{"compound": "Ce₂NiB₁₀", "space_group": "Pbam", "method": "r²SCAN", "absorption cross section per unit volume of a small sphere in water from 400 to 700 nm [μm²/μm³]": 16, "absorption cross section per unit volume of a small sphere in water from 700 to 1350 nm [μm²/μm³]": 6.7}
{"compound": "Rb₂Sn₂BiSb", "space_group": "P3m1", "method": "r²SCAN+rVV10 shifted to the HSE06 gap", "ordinary refractive index at 589 nm": 4.33, "nc(589 nm)": 2.92}
{"compound": "NdCoAsO", "space_group": "P4/nmm", "method": "r²SCAN", "unscreened free-electron (Drude) plasma energy [eV]": 3.38, "lowest unscreened intraband plasma energy over electric-field directions [eV]": 0.52, "lowest plasmon energy [eV]": 15.15, "solar absorptance at zero transmittance [%]": 62, "luminous transmittance of a 10 nm thick film [%]": 46, "spectral width of the hyperbolic regime [eV]": 0.54}
{"compound": "RbRu(SO₄)₂", "space_group": "C2/m", "method": "HSE06", "size of the largest magnetic moment inside any ruthenium atomic sphere [Bohr magnetons]": 0.65}
{"compound": "C10H16CoN2O4S4", "space_group": "P21/c", "method": "r²SCAN+rVV10", "opposite-spin valence band edge below the VBM [eV]": 0.16, "spin splitting between the conduction band edges [eV]": 1.02}
{"compound": "Ba₂Pt₂Al", "space_group": "R-3m", "method": "r²SCAN+rVV10", "absorption cross section per unit volume of a small sphere in water from 400 to 700 nm [μm²/μm³]": 24, "absorption cross section per unit volume of a small sphere in water from 700 to 1350 nm [μm²/μm³]": 7.1}
{"compound": "Ti₂CTe", "space_group": "R3m", "method": "r²SCAN", "D(EF) with spin-orbit interaction [per eV per atom]": 0.23}
{"compound": "LiP₄N₇", "space_group": "Pmn2₁", "method": "r²SCAN", "main component Vzz of the EFG tensor at Li [×10²¹ V/m²]": 0.182, "Li-site field-gradient asymmetry parameter": 0.18, "absolute value of the nuclear quadrupole coupling constant of lithium [MHz]": 0.176, "highest Li NQR frequency [MHz]": 0.089}
{"compound": "SrPb₃S₄", "space_group": "Cmmm", "method": "r²SCAN+SOC", "energy separation of the spin-split valence bands [meV]": 0.00, "spin-splitting parameter α of the valence band [eV Å]": 0.00, "SOC-induced conduction-band spin splitting [meV]": 0.00, "coefficient α of the linear-in-k spin splitting in the conduction band [eV Å]": 0.00}
{"compound": "NaTlZn₂F₆", "space_group": "P4/mmm", "method": "r²SCAN", "energy above the convex hull [meV/atom]": 36, "atomization energy per atom [eV atom⁻¹]": 3.66, "ρ [g/cc]": 5.92, "energy of formation including the spin-orbit interaction [eV atom⁻¹]": -2.503}
{"compound": "KCu₄MgV₃O₁₃", "space_group": "P2₁/m", "method": "HSE06", "calculated band gap [eV]": 3.28}
{"compound": "C₆S₄I₄", "space_group": "P-1", "method": "r²SCAN+rVV10", "average Bader volume per C atom [Å3]": 10.8, "average Bader volume per S atom [Å3]": 24.3, "average Bader volume per I atom [Å3]": 43.2}
{"compound": "CaNiO3", "space_group": "I4/mcm", "method": "r²SCAN+U", "⟨q_Bader⟩(Ca) [e]": 1.61, "⟨q_Bader⟩(Ni) [e]": 1.49, "⟨q_Bader⟩(O) [e]": -1.03}
{"compound": "Cs3U2O7", "space_group": "Cmcm", "method": "HSE06", "size of the largest magnetic moment inside any uranium atomic sphere [Bohr magnetons]": 0.83}
{"compound": "Li₂GeV₂SiO₁₀", "space_group": "Pm", "method": "r²SCAN", "energy separation between the two highest valence bands [eV]": 0.48}
{"compound": "KAg2SbSe4", "space_group": "I-42m", "method": "r²SCAN+rVV10 shifted to the HSE06 gap", "calculated offset of the absorption onset above the band gap [eV]": 1.25, "direct optical absorption onset E_onset at 10 μm⁻¹ [eV]": 2.04, "absorption coefficient at 589 nm from direct transitions [per μm]": 19, "ideal solar cell efficiency for a 0.5 μm thick absorber with direct absorption only [%]": 6.1}